Calculated properties

Pb4SnSe2Te3 [R3m] / DFT (r2SCAN) / lattice parameter a: 4.496 Å / cell parameter along the c axis: 55.04 Å / mass density: 7.694 g/cm3 / average nearest-neighbor distance: 3.151 Å / minimum first-shell distance around Sn: 3.164 Å / longest center-to-vertex distance in the Sn coordination polyhedron: 3.190 Å
ordered Mg0.5Zn0.5S [P3m1], +1.2% (0001) biaxial strain / PET-OMat-S+D3(BJ) (machine-learned potential) / ΔE vs. the undeformed cell: 2.099 meV/atom / ⟨σ∥⟩ (tension positive): 1.297 GPa
hexagonal Ni3Sn, +1.2% uniaxial strain parallel to [1-100] / DFT (PBEsol) / min. optical phonon freq. at Γ (imag. as negative): 100.6 cm^-1
KCaI2Br [P1] / DFT (PBEsol) / B0: 14 GPa
LiRh2Sn [Fm-3m] / GAM (remark: without LO-TO splitting) / highest optical phonon frequency at Γ: 428 cm^-1
Sr4B2O6BrCl [P3m1] / DD-r2SCANH / theoretical smallest valence-to-conduction band gap at the same k-point: 6.410 eV
Ti2Au2InGa3 [Fmmm] / DFT (PBEsol) / B0: 127 GPa
Al5N3As2 [R3m], in the Ga5N3As2 lattice / DFT-LDA / theoretical band-gap energy: 0.00 eV
RhPtZnCd [Pmmm], in the RhPtZnIn lattice / DFT (r2SCAN) / intrinsic resistivity at 300 K: 8.0 μΩ·cm
FeIr2Rh [I-4m2], at 4 GPa / LDA (VWN) / DOS near EF (about ±0.2 eV): 1.158 states/eV per atom / mean carrier speed at the Fermi energy: 3.519 10⁵ m/s / spin polarization near the Fermi level: 0.02 % / highest spin moment of any atom: 2.364 μB
Cd2InPN4 [Pmn21] / r2SCAN+D4 (remark: doubtful) / average electronic part of the relative permittivity: 6.031 / direction-averaged n(0): 2.456
ZrNiCuSi2 [I-4m2] / hybrid DFT (HSE06) / B0: 170 GPa